Simulation summary

EuB2H6 (C2/m) by r2SCAN -> electron effective mass m_n* (density of states) 0.41 m₀, CB effective density of states at room temperature 6.6e+18 cm⁻³, energy separation to the next conduction band of the same spin 1.05 eV, energy of the opposite-spin conduction band minimum above the CBM 0.60 eV, hole effective mass m_h* 15 m₀, valence band DOS mass 11 m₀
CaCuV2O7 (P2/c) by r2SCAN -> electron effective mass m_n* (density of states) 6.8 m₀, CB effective density of states at room temperature 4.5e+20 cm⁻³, energy separation to the next conduction band of the same spin 0.05 eV, hole effective mass m_h* 43 m₀, valence band DOS mass 16 m₀, VB effective density of states at room temperature 1.6e+21 cm⁻³
CrF5 (chromium pentafluoride) (C2/c) by r²SCAN+U+rVV10 -> electron effective mass m_n* (density of states) 3.2 m₀, CB effective density of states at room temperature 1.5e+20 cm⁻³, energy separation to the next conduction band of the same spin 0.08 eV, energy of the opposite-spin conduction band minimum above the CBM 0.87 eV, hole effective mass m_h* 11 m₀, valence band DOS mass 6.8 m₀
C16H14N2O10 (P-1) by r²SCAN+rVV10 -> electron effective mass m_n* (density of states) 3.5 m₀, CB effective density of states at room temperature 1.7e+20 cm⁻³, CB1–CB2 separation 1.34 eV, hole effective mass m_h* 39 m₀, valence band DOS mass 17 m₀, VB effective density of states at room temperature 1.7e+21 cm⁻³
NiMgP2O7 (C2) by r²SCAN+U -> electron effective mass m_n* (density of states) 24 m₀, CB effective density of states at room temperature 3e+21 cm⁻³, energy separation to the next conduction band of the same spin 0.16 eV, hole effective mass m_h* 12 m₀, valence band DOS mass 17 m₀, VB effective density of states at room temperature 1.8e+21 cm⁻³
lithium tungstate-I by r2SCAN -> electron effective mass m_n* (density of states) 15 m₀, CB effective density of states at room temperature 1.4e+21 cm⁻³, CB1–CB2 separation 0.00 eV, hole effective mass m_h* 12 m₀, valence band DOS mass 12 m₀, VB effective density of states at room temperature 1e+21 cm⁻³
CsCrBr3 (cesium chromium tribromide) (C2/c) by r²SCAN+U+rVV10 -> electron effective mass m_n* (density of states) 8.3 m₀, CB effective density of states at room temperature 6e+20 cm⁻³, energy separation to the next conduction band of the same spin 2.08 eV, hole effective mass m_h* 6.2 m₀, valence band DOS mass 8.5 m₀, VB effective density of states at room temperature 6.2e+20 cm⁻³
Si2H6Se (P43212) by r²SCAN+rVV10 -> electron effective mass m_n* (density of states) 1.1 m₀, CB effective density of states at room temperature 2.8e+19 cm⁻³, CB1–CB2 separation 0.11 eV, hole effective mass m_h* 2.4 m₀, valence band DOS mass 2.0 m₀, VB effective density of states at room temperature 6.9e+19 cm⁻³
CsCeCo2Br8 (R-3) by r²SCAN+U+rVV10 -> electron effective mass m_n* (density of states) 26 m₀, CB effective density of states at room temperature 3.3e+21 cm⁻³, energy separation to the next conduction band of the same spin 0.00 eV, energy of the opposite-spin conduction band minimum above the CBM 0.44 eV, valence band DOS mass 21 m₀, VB effective density of states at room temperature 2.5e+21 cm⁻³
C14H12Cl4Sn (C2/c) by r²SCAN+rVV10 -> electron effective mass m_n* (density of states) 3.0 m₀, CB effective density of states at room temperature 1.3e+20 cm⁻³, CB1–CB2 separation 0.00 eV, hole effective mass m_h* 3.1 m₀, valence band DOS mass 4.3 m₀, VB effective density of states at room temperature 2.3e+20 cm⁻³
Ta3Bi7O18 (P1) by r2SCAN -> electron effective mass m_n* (density of states) 1.3 m₀, CB effective density of states at room temperature 3.6e+19 cm⁻³, CB1–CB2 separation 0.05 eV, hole effective mass m_h* 6.9 m₀, valence band DOS mass 5.6 m₀, VB effective density of states at room temperature 3.3e+20 cm⁻³
In3AsSe3 (Pmn21) by r²SCAN+rVV10 -> electron effective mass m_n* (density of states) 0.11 m₀, CB effective density of states at room temperature 9.2e+17 cm⁻³, CB1–CB2 separation 1.09 eV, hole effective mass m_h* 0.97 m₀, valence band DOS mass 1.9 m₀, VB effective density of states at room temperature 6.3e+19 cm⁻³
Cs2AgMg2F7 (I4/mmm) by r2SCAN -> electron effective mass m_n* (density of states) 0.77 m₀, CB effective density of states at room temperature 1.7e+19 cm⁻³, CB1–CB2 separation 2.06 eV, hole effective mass m_h* 11 m₀, valence band DOS mass 14 m₀, VB effective density of states at room temperature 1.3e+21 cm⁻³
Cu2Cs2Te3 (P-1) by r²SCAN+rVV10 -> electron effective mass m_n* (density of states) 0.97 m₀, CB effective density of states at room temperature 2.4e+19 cm⁻³, CB1–CB2 separation 1.73 eV, hole effective mass m_h* 1.4 m₀, valence band DOS mass 3.0 m₀, VB effective density of states at room temperature 1.3e+20 cm⁻³
C11H15ClN2O2 (P21/m) by r²SCAN+rVV10 -> electron effective mass m_n* (density of states) 6.3 m₀, CB effective density of states at room temperature 4e+20 cm⁻³, CB1–CB2 separation 0.08 eV, hole effective mass m_h* 10 m₀, valence band DOS mass 8.3 m₀, VB effective density of states at room temperature 6e+20 cm⁻³
triclinic silver dimolybdate by r2SCAN -> electron effective mass m_n* (density of states) 4.2 m₀, CB effective density of states at room temperature 2.2e+20 cm⁻³, CB1–CB2 separation 0.04 eV, hole effective mass m_h* 3.4 m₀, valence band DOS mass 3.9 m₀, VB effective density of states at room temperature 1.9e+20 cm⁻³
rock-salt LiCl (Fm-3m) by r2SCAN -> electron effective mass m_n* (density of states) 0.48 m₀, CB effective density of states at room temperature 8.3e+18 cm⁻³, CB1–CB2 separation 4.95 eV, hole effective mass m_h* 1.8 m₀, valence band DOS mass 11 m₀, VB effective density of states at room temperature 8.6e+20 cm⁻³
GaNaP2Se6 (P-31c) by r²SCAN+rVV10 -> electron effective mass m_n* (density of states) 0.27 m₀, CB effective density of states at room temperature 3.5e+18 cm⁻³, CB1–CB2 separation 0.62 eV, hole effective mass m_h* 3.3 m₀, valence band DOS mass 8.9 m₀, VB effective density of states at room temperature 6.7e+20 cm⁻³
Np3ZnK2O12 (C2/m) by r2SCAN -> electron effective mass m_n* (density of states) 27 m₀, CB effective density of states at room temperature 3.6e+21 cm⁻³, energy separation to the next conduction band of the same spin 0.00 eV, energy of the opposite-spin conduction band minimum above the CBM 0.01 eV, valence band DOS mass 22 m₀, VB effective density of states at room temperature 2.5e+21 cm⁻³
C9H13N3O (P-1) by r²SCAN+rVV10 -> electron effective mass m_n* (density of states) 2.8 m₀, CB effective density of states at room temperature 1.2e+20 cm⁻³, CB1–CB2 separation 0.02 eV, hole effective mass m_h* 28 m₀, valence band DOS mass 11 m₀, VB effective density of states at room temperature 8.8e+20 cm⁻³
Mo2CaO7 (P21) by r2SCAN -> electron effective mass m_n* (density of states) 13 m₀, CB effective density of states at room temperature 1.2e+21 cm⁻³, CB1–CB2 separation 0.00 eV, valence band DOS mass 28 m₀, VB effective density of states at room temperature 3.8e+21 cm⁻³, energy separation ΔE to the next valence band 0.00 eV
CdRb4Sb2 (R-3m) by r²SCAN+rVV10 -> electron effective mass m_n* (density of states) 0.25 m₀, CB effective density of states at room temperature 3.2e+18 cm⁻³, CB1–CB2 separation 1.42 eV, hole effective mass m_h* 3.0 m₀, valence band DOS mass 8.6 m₀, VB effective density of states at room temperature 6.4e+20 cm⁻³
CrAlY2O6 (P21/c) by r²SCAN+U -> electron effective mass m_n* (density of states) 5.5 m₀, CB effective density of states at room temperature 3.3e+20 cm⁻³, energy separation to the next conduction band of the same spin 0.00 eV, hole effective mass m_h* 5.8 m₀, valence band DOS mass 5.1 m₀, VB effective density of states at room temperature 2.9e+20 cm⁻³
MgBa2As2 (Cmc21) by r²SCAN+rVV10 -> electron effective mass m_n* (density of states) 0.53 m₀, CB effective density of states at room temperature 9.8e+18 cm⁻³, CB1–CB2 separation 0.53 eV, hole effective mass m_h* 0.70 m₀, valence band DOS mass 0.75 m₀, VB effective density of states at room temperature 1.6e+19 cm⁻³
C15H15FN4O4 (P-1) by r²SCAN+rVV10 -> electron effective mass m_n* (density of states) 2.8 m₀, CB effective density of states at room temperature 1.2e+20 cm⁻³, CB1–CB2 separation 0.16 eV, hole effective mass m_h* 22 m₀, valence band DOS mass 11 m₀, VB effective density of states at room temperature 8.7e+20 cm⁻³
C5H8N4O4 (Cc) by r²SCAN+rVV10 -> electron effective mass m_n* (density of states) 6.7 m₀, CB effective density of states at room temperature 4.3e+20 cm⁻³, CB1–CB2 separation 0.10 eV, hole effective mass m_h* 3.8 m₀, valence band DOS mass 5.7 m₀, VB effective density of states at room temperature 3.4e+20 cm⁻³
Hf3Rb4S14 (C2/c) by r²SCAN+rVV10 -> electron effective mass m_n* (density of states) 5.6 m₀, CB effective density of states at room temperature 3.3e+20 cm⁻³, CB1–CB2 separation 0.11 eV, hole effective mass m_h* 1.3 m₀, valence band DOS mass 2.3 m₀, VB effective density of states at room temperature 8.8e+19 cm⁻³
La3O4Br (Cmcm) by r2SCAN -> electron effective mass m_n* (density of states) 1.0 m₀, CB effective density of states at room temperature 2.7e+19 cm⁻³, CB1–CB2 separation 0.21 eV, hole effective mass m_h* 4.5 m₀, valence band DOS mass 5.7 m₀, VB effective density of states at room temperature 3.4e+20 cm⁻³
ZrW2O8 (P-3m1) by r²SCAN+rVV10 -> electron effective mass m_n* (density of states) 1.9 m₀, CB effective density of states at room temperature 6.6e+19 cm⁻³, CB1–CB2 separation 0.00 eV, hole effective mass m_h* 3.9 m₀, valence band DOS mass 12 m₀, VB effective density of states at room temperature 1.1e+21 cm⁻³
Rh5MnSe8 (F-43m) by r2SCAN -> electron effective mass m_n* (density of states) 0.76 m₀, CB effective density of states at room temperature 1.7e+19 cm⁻³, energy separation to the next conduction band of the same spin 0.12 eV, energy of the opposite-spin conduction band minimum above the CBM 0.43 eV, hole effective mass m_h* 1.1 m₀, valence band DOS mass 2.7 m₀
C8H30N4O12P4 (P-1) by r²SCAN+rVV10 -> electron effective mass m_n* (density of states) 2.8 m₀, CB effective density of states at room temperature 1.1e+20 cm⁻³, CB1–CB2 separation 0.45 eV, hole effective mass m_h* 10 m₀, valence band DOS mass 11 m₀, VB effective density of states at room temperature 9e+20 cm⁻³
TlLuBeF6 (P21/m) by r2SCAN -> electron effective mass m_n* (density of states) 1.6 m₀, CB effective density of states at room temperature 4.9e+19 cm⁻³, CB1–CB2 separation 0.00 eV, hole effective mass m_h* 3.0 m₀, valence band DOS mass 8.1 m₀, VB effective density of states at room temperature 5.8e+20 cm⁻³